Simulation summary

TbInZrS5 (P21/c) by r²SCAN+rVV10 (remark: 4f moments left out) → net spin moment 0.0 μB per atom
Ba2AgTaO5 (P21/m) by r2SCAN → net spin moment 0.0 μB per atom
SrGa2Ge2O8 (P21/c) by r2SCAN → net spin moment 0.0 μB per atom
CaF2 (Pn-3m) by r2SCAN → net spin moment 0.0 μB per atom
Ta2S5 (Immm) by r²SCAN+rVV10 → net spin moment 0.0 μB per atom
ScSi3 (I4/mmm) by r2SCAN → net spin moment 0.0 μB per atom
GeP (Fm-3m) by r²SCAN+rVV10 → net spin moment 0.0 μB per atom
Co2RhSi (F-43m) by r2SCAN → net spin moment 0.8 μB per atom
Ca3DyAlTi3O12 (Pc) by B3LYP (remark: 4f moments left out) → net spin moment 0.0 μB per atom
TlMgGaF6 (Imma) by r2SCAN → net spin moment 0.0 μB per atom
LaIn3O6 (P212121) by r2SCAN → net spin moment 0.0 μB per atom
CoNi3Si8 (Pm-3m) by r2SCAN → net spin moment 0.0 μB per atom